First-principles data

α-Si3N4 (P31c), Ga at the Si position, 6c lattice site at (0.09, 0.83, 0.29) in reduced coordinates / DD-RSH-CAM (remark: further charges may be stable) / zero-phonon line (ZPL) for electron capture at q = 0 5.78 eV / structural relaxation energy after a defect of charge 0 captures an electron 0.99 eV / ⟨ħω⟩ (e⁻ capture, initial q = 0) 86 meV / lower bound on the Huang–Rhys factor S for electron capture in charge state 0 11.5 / configuration-coordinate crossing-point barrier for electron capture by the 0 charge state 5.79 eV / luminescence peak if a centre of charge 0 captures an electron radiatively 4.79 eV
BaPr2MnS5 (I4/mcm), (101) surface, ending in half a plane of S over S and Pr, from the bulk band edges / r2SCAN (remark: 4f levels left out) / IP 5.48 eV
t-BaSnF4(001) slab, outermost layer Sn, subsurface 2 F / r2SCAN+rVV10 / cleavage energy 20.4 meV/Å² / mean in-plane tensile surface stress 0.0 N/m
LaMoN3(0001) slab (R3c), outermost layer half a plane of N, subsurface Mo and, on the other side, outermost layer half a plane of N, subsurface La / r2SCAN / γ_avg 1.67 J/m² / tensile surface stress averaged over both faces and all in-plane directions -0.9 N/m